Within ωB97M-V/C-PCM//B3LYP-D4, oxidation of the Ge-Ge bond of cluster-model germanium, Ge(GeH3)3-GeH3, by H2O2 with added NH3 in water (concerted oxidation pathway, 3 extra explicit waters, 1 mol L⁻¹ pre-associated etchant) (remark: this method missed its lab check; probably too high, as this functional overestimates saddles with a long O-O bond) is found to have an activation Gibbs energy ΔG‡ with respect to separated reactants, 2 Ge–O bonds forming as Ge–Ge and O–O bonds break, with H transfer, 25 °C of 155.6 kJ/mol.
the aqueous cleavage of the Mo-O bond of MoO2(OH)-OMoO2OH (a cluster model of MoO3) by acid hydrolysis with H3O⁺ (no further explicit waters, etchant at 1 mol/L, hydrolysis) was studied in ωB97M-V/C-PCM//B3LYP-D4 (remark: this method missed its lab check; in ωB97M-V/SMD it lies below a neighboring minimum, so is no barrier from that side; includes the metal's uptake of water; the metal may hold too few waters; with so few waters the separated reactants lie too high, so the etchant seems too reactive; forms with a further bridge, which can be much lower, were left out), where its Gibbs free energy of activation for Mo–O bond cleavage at 25 °C relative to the separated reactants equals 52.7 kJ/mol.